We ran DFT-r2SCAN on Ni substituting for Co in Ti2MoCo (P4/mmm) (1 in 8) and found that its lattice constant a is 4.327 Å, its lattice constant c is 3.081 Å, its mean distance from the doped site to its 8 nearest neighbours is 2.680 Å and its change in volume per atom is 0.101 %.